| Formula | Symmetry | System | Theory | Remark | Highest optical phonon frequency at Γ [cm^-1] |
|---|---|---|---|---|---|
| Na2RaSiS4 | I-42m | - | DFT (r2SCAN) | without LO-TO splitting | 502 |
| Na2BaS2 | I4/mmm | - | WC | without LO-TO splitting | 253 |
| rubidium tin arsenide RbSnAs | P3m1 | - | DFT-PBEsol | without LO-TO splitting | 207 |
| PtAlSi | F-43m | - | DFT-PBEsol | without LO-TO splitting | 297 |
| platinum tin phosphide Pt5SnP | P4/mmm | - | PET-OMat-S (machine-learned potential) | without LO-TO splitting | 327 |
| Li2TeIBr5 | Cm | - | rVV10 | without LO-TO splitting | 262 |
| Ti2CCl2 MXene | - | - | r²SCAN+D3(BJ) | without LO-TO splitting | 616 |
| barium calcium oxide BaCaO2 | P6_3/mmc | - | hybrid DFT (HSE06) | without LO-TO splitting | 503 |
| InGa3AsSb3 | P3m1 | - | DFT (r2SCAN) | without LO-TO splitting | 246 |
| TlPS2Se2 | C2 | - | PET-OMAD-S+D3(BJ) (machine-learned potential) | without LO-TO splitting | 544 |
| VPd3 intermetallic | Pm-3m | +0.75% uniaxial strain along [111] | DFT (r2SCAN) | not the ground state; without LO-TO splitting | 213 |
| magnesium cadmium zinc telluride Mg2CdZnTe4 | Pmm2 | +2.25% shear strain between [010] and [100] | DFT (r2SCAN) | without LO-TO splitting | 264 |
| scandium(III) iodide | R-3 | - | rVV10 | without LO-TO splitting | 242 |
| ZrTiS4Br4 | C2 | - | BEEF-vdW | without LO-TO splitting | 555 |
| tin lead gold bromide SnPbAuBr7 | P1 | - | DFT-PBEsol | without LO-TO splitting | 241 |
| Ca3Cd6BiSb2 | C2/m | - | DFT (r2SCAN) | without LO-TO splitting | 208 |